| formula | space group | case | functional | remark | result |
|---|---|---|---|---|---|
| orthorhombic Hf5ZrMnCd5 | Imm2, #44 | - | PBEsol | - | density of states N(E) averaged over approximately EF ± 0.4 eV 0.619 states/eV per atom |
| orthorhombic Sr2Y4Au4ZnAgIn6 | Imm2, #44 | - | r2SCAN+rVV10 | - | density of states N(E) averaged over approximately EF ± 0.4 eV 0.376 states/eV per atom |
| Y3ZnGa2 | P4/mmm | - | LDA | - | density of states N(E) averaged over approximately EF ± 0.4 eV 0.608 states/eV per atom |
| trigonal Hf10Si6C | P-31m, #162 | - | SG4 | - | density of states N(E) averaged over approximately EF ± 0.4 eV 0.507 states/eV per atom |
| tetragonal ZrNi2Ge3 | I4/mmm, #139 | - | optB88-vdW | - | density of states N(E) averaged over approximately EF ± 0.4 eV 0.419 states/eV per atom |
| cubic PdPt3Si8 | Pm-3m, #221 | - | PBEsol+SOC | doubtful | density of states N(E) averaged over approximately EF ± 0.4 eV 0.332 states/eV per atom |
| orthorhombic MnCo5Tl6 | Cmmm, #65 | +2% (001) biaxial strain | HSE06 | - | density of states N(E) averaged over approximately EF ± 0.4 eV 0.357 states/eV per atom; spin polarisation near the Fermi level -11.91 %; largest local magnetic moment (spin contribution) 4.652 μB; ΔE vs. the undeformed cell 4.422 meV/atom; mean in-plane stress σ∥ (positive = tensile) 1.029 GPa |
| tetragonal CuPTe3 | P42/mnm, #136 | -0.75% (001) biaxial strain | r2SCAN | - | density of states N(E) averaged over approximately EF ± 0.4 eV 0.461 states/eV per atom; ΔE vs. the undeformed cell 0.673 meV/atom; mean in-plane stress σ∥ (positive = tensile) -0.541 GPa |
| hexagonal UFe6Ge6 | P6/mmm, #191 | - | rVV10 | - | density of states N(E) averaged over approximately EF ± 0.4 eV 1.120 states/eV per atom; spin polarisation near the Fermi level -4.97 %; largest local magnetic moment (spin contribution) 1.792 μB |
| trigonal TaSn4S6Se4 | P3m1, #156 | - | optB88-vdW | - | density of states N(E) averaged over approximately EF ± 0.4 eV 0.217 states/eV per atom |
| trigonal TaTiW2Co8 | P3m1, #156 | - | WC | - | density of states N(E) averaged over approximately EF ± 0.4 eV 1.471 states/eV per atom |
| HfCuPb | Pnma | +2% biaxial strain in the (100) plane | LDA | - | density of states N(E) averaged over approximately EF ± 0.4 eV 0.542 states/eV per atom |
| Mn3WO8 | P2 | - | PBEsol | not the ground state; doubtful: the average over energy may be far from the value at the Fermi level itself, and can even change the other way | density of states N(E) averaged over approximately EF ± 0.4 eV 0.385 states/eV per atom; spin polarisation near the Fermi level 30.77 % |
| VCo6Ge6 | P6/mmm | on the lattice of HfCo6Ge6 | r2SCAN | - | density of states N(E) averaged over approximately EF ± 0.4 eV 0.663 states/eV per atom; spin polarisation near the Fermi level -41.85 %; largest local magnetic moment (spin contribution) 2.181 μB |
| tetragonal Pd2PtNi9 | P4/mmm, #123 | - | v2-sregTM | - | density of states N(E) averaged over approximately EF ± 0.4 eV 1.251 states/eV per atom; spin polarisation near the Fermi level -67.97 %; largest local magnetic moment (spin contribution) 0.777 μB |
| orthorhombic RuW3Ni2Cu2Al8 | Fmmm, #69 | - | HSE06 | - | density of states N(E) averaged over approximately EF ± 0.4 eV 0.353 states/eV per atom; Voigt–Reuss–Hill shear modulus 71.74 GPa; Hill-averaged Young's modulus 188.1 GPa; ν_VRH 0.311; vL (polycrystal) 5.569 km/s; polycrystalline shear wave velocity 2.917 km/s |